First-principles data

| Formula | Space group | Case | Method | Calculated energy band gap [eV] |
|---|---|---|---|---|
| monoclinic Ba5 S2 Se4 Sr1 | C2/m, No. 12 | - | HSE06 hybrid DFT | 2.95 |
| trigonal Al1 Mg1 Sn2 Y1 | P3m1, No. 156 | in the unit cell of MgYAlGe$_2$ | HSE06 hybrid DFT | 0.00 |
| tetragonal Ga2 Mg1 Ti1 | P4/mmm, No. 123 | -0.8% axial strain in the [001] direction | HSE06 hybrid DFT | 0.00 |
| WRuIr2 | I4/mmm | - | HSE06 hybrid DFT | 0.00 |
| KLi2F3 | Immm | - | rSCAN | 8.00 |
| tetragonal C4 Hf3 Ta1 | I4/mmm, No. 139 | - | BEEF-vdW | 0.00 |
| monoclinic As1 N1 O1 | Cc, No. 9 | - | r2SCAN meta-GGA | 3.09 |
| cubic Au1 Cu1 | Pm$\bar{3}$m, No. 221 | - | HSE12s | 0.00 |
| NiIn2 | I4/mcm | - | LDA (VWN) | 0.00 |
| TlAlCl2F4 | C2/m | - | HSE06 hybrid DFT | 2.95 |
| CdZnSeTe | I212121 | at 8 GPa | DD-r2SCANH | 2.19 |
| orthorhombic Cd3 Se1 Te3 Zn1 | Pmm2, No. 25 | - | GW (G0W0 from r2SCAN) | 1.54 |
| CuAu-I-type MnPd | - | - | HSE12s | 0.00 |
| orthorhombic Ba1 Pd1 Te1 | Cmcm, No. 63 | - | HSE06 hybrid DFT | 0.65 |
| orthorhombic Cs1 H1 Sn1 | Ama2, No. 40 | under +0.75% shear between [010] and [100] | r2SCAN meta-GGA | 0.84 |
| trigonal Ag2 Rh3 Sb1 | P$\bar{3}$m1, No. 164 | (0001)-plane biaxial strain: -1.2% | r2SCAN+SOC | 0.00 |